DFT results

1. slab model of the orthorhombic Pca21 ZrO$_2$ (111) surface (free-standing, 3 cation layers), c as the polar axis, uptake of 4 H$_2$O per surface in a 46 Å² cell: HSE06 on r2SCAN+rVV10 geometries (remark: the same calculation in r2SCAN+rVV10 missed its lab check; includes the effect of the field from its faces' net charge) ΔE per adsorbed H$_2$O with respect to the clean film (negative when adsorption is favored) -0.973 eV